{"formula": "PbSrHfSnO6", "sg": "P4/mmm, No. 123", "xc": "DFT (PBE)", "formation energy [eV/atom]": -2.3}
{"formula": "TaNbVN3", "sg": "P-6m2, No. 187", "case": "P-6m2 order with 0% unlike pairs", "xc": "PET-MAD-S 1.6 (machine-learned potential)", "formation energy [eV/atom]": -1.3}